Formula, System, Functional, Remark, Initial-state chemical shift of the Ga 1s binding energy from its mean in the defect-free film [eV], Initial-state Ga 1s core-level binding energy shift relative to the same atom in the defect-free structure [eV]
amorphous InGaZnO4 (cooled at 270 K/ps), "Ga atom (bonded to 4 O; 3.95 Å from the defect) at interstitial H (charge -1; as a hydroxyl; nearest metals Zn at 2.5 Å, In at 2.7 Å, Ga at 2.9 Å, In at 3.0 Å and In at 3.0 Å)", r²SCAN, "not checked against measurements; a learned potential made the glass; it may ionize in a larger cell; metals trap two of the electrons, and in HSE06 such forms are almost never as stable as charge +1; without the cell's charged background, about 0.2 eV higher per unit of positive charge; with the core hole its sign may differ", -0.11, 0.11
amorphous Ga2O3, "Ga atom (neighbours O at 1.85, 1.91 and 1.94 Å; H at 1.58 Å; nearest metal Ga at 2.69 Å; 1.58 Å from the defect) at interstitial H (charge -1; as H on metal; nearest metals Ga at 1.6 Å, Ga at 2.1 Å, Ga at 2.8 Å, Ga at 2.8 Å and Ga at 3.5 Å)", r²SCAN, "not checked against measurements; a learned potential made the glass; usually not the lowest form at this charge; without the cell's charged background, about 0.2 eV higher per unit of positive charge; with the core hole its sign may differ", 0.08, -0.03
a-GaZnO (Ga:Zn = 1:1), "Ga atom (bonded to 4 O; 3.22 Å from the defect) at interstitial H (charge -1; as a hydroxyl; nearest metals Zn at 2.3 Å, Ga at 2.3 Å, Ga at 2.5 Å, Ga at 3.2 Å and Zn at 3.3 Å)", r²SCAN, "not checked against measurements; a learned potential made the glass; it may ionize in a larger cell; metals trap two of the electrons, and in HSE06 such forms are almost never as stable as charge +1; includes a lasting rearrangement of the glass; without the cell's charged background, about 0.2 eV higher per unit of positive charge; with the core hole its sign may differ", -0.59, -0.44
a-InGaZnO (In:Ga:Zn = 1:1:2), "Ga atom (bonded to 5 O; to 4 O without the defect; 2.57 Å from the defect) at interstitial H (charge -1; as a hydroxyl; nearest metals Zn at 2.4 Å, Ga at 2.6 Å, Ga at 2.7 Å, Zn at 3.0 Å and Ga at 3.0 Å)", r²SCAN, "not checked against measurements; a learned potential made the glass; metals trap two of the electrons, and in HSE06 such forms are almost never as stable as charge +1; without the cell's charged background, about 0.2 eV higher per unit of positive charge; with the core hole its sign may differ", -0.17, -0.20
a-InGaZnO (In:Ga:Zn = 2:1:1), "Ga atom (bonded to 4 O; 2.59 Å from the defect) at interstitial H (charge -1; as a hydroxyl; nearest metals Ga at 2.4 Å, Zn at 2.6 Å, Ga at 2.6 Å, Ga at 2.6 Å and In at 2.9 Å)", r²SCAN, "not checked against measurements; a learned potential made the glass; the structure isn't a minimum in HSE06; metals trap two of the electrons, and in HSE06 such forms are almost never as stable as charge +1; includes a lasting rearrangement of the glass; without the cell's charged background, about 0.2 eV higher per unit of positive charge; with the core hole its sign may differ", 0.13, 0.00
a-InGaZnO (In:Ga:Zn = 1:2:1), "Ga atom (bonded to 4 O; 3.56 Å from the defect) at interstitial H (charge -1; as a hydroxyl; nearest metals Zn at 2.3 Å, Ga at 2.4 Å, Zn at 2.9 Å, In at 2.9 Å and Ga at 3.0 Å)", r²SCAN, "not checked against measurements; a learned potential made the glass; metals trap two of the electrons, and in HSE06 such forms are almost never as stable as charge +1; includes a lasting rearrangement of the glass; without the cell's charged background, about 0.2 eV higher per unit of positive charge; with the core hole its sign may differ", -0.08, 0.03